Calculated properties

At the r2SCAN+rVV10 level, tricarbonyl(1,3-cyclohexadiene)ruthenium adsorbed on TiN(111), with a full layer of O in the places of the next N, and H on one O in three (0.93 nm² cell) (remark: not checked against measurements) shows an energy change on adsorption of the intact molecule (negative if bound) of -0.90 eV.

At the r2SCAN meta-GGA level, a Ga atom (bonded to 5 O; 3.86 Å from the defect) at interstitial H (charge +1; as a hydroxyl; nearest metals Ga at 2.5 Å, Ga at 2.5 Å, In at 2.7 Å, In at 2.7 Å and In at 3.0 Å) in a-InGaZnO4 (cooling rate 3 K/ps) (remark: not checked against measurements; a learned potential made the glass; without the cell's charged background, about 0.2 eV higher per unit of positive charge; with the core hole its sign may differ) shows an initial-state ΔBE(Ga 1s) vs. the Ga mean in the defect-free film of -0.04 eV and an initial-state ΔBE(Ga 1s) vs. the same atom without the defect of 0.02 eV.

At the r2SCAN+rVV10//rev-vdW-DF2 level, the reaction CHNH2* → CHNH* + H* on Si-terminated ZrSi2(021) (axes c < a < b) (remark: the same calculation in rev-vdW-DF2 missed its lab check) shows an activation energy (Ea) relative to the adsorbed reactant state of 0.89 eV.

At the ωB97M-V//ωB97X-D3(BJ) level, POCl2⁺ formation from gas-phase POCl3 (e⁻ + POCl3 → POCl2⁺ + Cl + 2e⁻) (remark: not checked against measurements) shows a minimum energy thermochemically required for the reaction at 0 K of 12.54 eV.

At the B2GP-PLYP-D3(BJ)//ωB97X-D3(BJ) level, gaseous TiI3 (name: titanium triiodide) (remark: not checked against measurements) shows an IE_ad of 7.66 eV and an AEA of 2.42 eV.

According to DD-PBE0, interstitial H in a non-crystalline In-Ga-Zn mixed oxide (In:Ga:Zn = 1:3:2 by moles of metal) (remark: a learned potential made the glass; leaves out levels buried in the valence band) has a site-to-site standard deviation of the filled Kohn-Sham H level, q = -1 of 0.20 eV.

At the PBEsol on HSE06 geometries level, a complex of a Mg atom occupying a Si lattice site and interstitial F in alpha-quartz SiO2 (space group P3221) (charge -2, spin 1/2, about C1 symmetry, nucleus: F with 1 Si at 1.77 Å and 1 Mg at 2.09 Å, part of the defect, 2.09 Å from the atom with the most spin) shows a ∫(ρ↑ − ρ↓) dV over the atom's Voronoi cell of 0.142 electrons.

At the r2SCAN meta-GGA level, the Al adatom on Al/Ni-terminated D513 Ni2Al3(11-20) (unreconstructed) (remark: not checked against measurements; its lowest form is Al on Ni's site plus Ni adatom; this ideal face wouldn't be stable in equilibrium) shows a 300 °C effective formation energy referred to the bulk crystal at stoichiometry of -0.45 eV.

According to r2SCAN+rVV10, an unsupported (11-20) nanosheet of 10 cation layers taken from the wurtzite polymorph of ZnO (P6_3mc) (adsorbate density 2 H2O/29 Å² on each face) (remark: not checked against measurements; sensitive to the arrangement of H) has a cation sublattice layer spacing L1–L2 (L1 at the face with the higher vacuum level E_vac) of 1.679 Å, a cation sublattice layer spacing L2–L3 (L1 at the face with the higher vacuum level E_vac) of 1.595 Å, a cation sublattice layer spacing L3–L4 (L1 at the face with the higher vacuum level E_vac) of 1.625 Å, a cation sublattice layer spacing L4–L5 (L1 at the face with the higher vacuum level E_vac) of 1.610 Å, a cation sublattice layer spacing L5–L6 (L1 at the face with the higher vacuum level E_vac) of 1.619 Å and a cation sublattice layer spacing L6–L7 (L1 at the face with the higher vacuum level E_vac) of 1.609 Å.

According to RPBE//rev-vdW-DF2, decomposition of surface-bound COOH to CO* and OH* on Ru/Si-terminated CsCl-type RuSi (110) has an activation energy (Ea) relative to the adsorbed reactant state of 0.36 eV.

According to r2SCAN+rVV10, a surface Al atom (bonded to 3 O, and to Cl of the adsorbate; 0.2 Å above the adsorbate-free surface's top heavy atom; one of 2 alike) beside intact adsorbed Si2Cl6 on clean α-Al2O3(0001) slab (surface concentration Γ = 0.73 nm⁻²) (remark: at best metastable, as a reacted form is lower) has an aluminum–oxygen bond length of 1.70 Å and an Al–Cl bond length to the adsorbate of 2.50 Å.

At the PBEsol ΔSCF on r2SCAN+rVV10 geometries level, an N atom (in C2H11AlHfN3; bonded to 2 H and Hf; accepting an H bond from N) of the adsorbed product of the step Hf-N-H* + AlMe3 → Hf-N-AlMe2* + CH4 (earlier: HfCl4 binds at N-H and loses Cl as HCl, then NH3 replaces the grafted group's Cl with NH2, releasing HCl (three times)) on β-Si3N4 (0001) with surface densities of 6.0 nm⁻² for NH2 and 6.0 nm⁻² for NH (surface concentration Γ = 0.67 nm⁻²) (remark: not checked against measurements; the product may have lower forms) shows a N 1s BE shift from N with 3 bonded H neighbors in NH3 vapor of -4.72 eV.